Computed values

We ran DFT-r2SCAN on SrIr₃Ge₇ (No. 167) and found that its computed band gap with spin-orbit coupling is 0.00 eV. When Nb₄W₃ (No. 166) is calculated with DFT-r2SCAN, the computed band gap with spin-orbit coupling is 0.00 eV. When Hf12In3Bi (P4/mmm) is calculated with DFT-r2SCAN, the computed band gap with spin-orbit coupling is 0.00 eV. When BiSbP (No. 2) is calculated with DFT-HSE06, the computed band gap with spin-orbit coupling is 0.00 eV.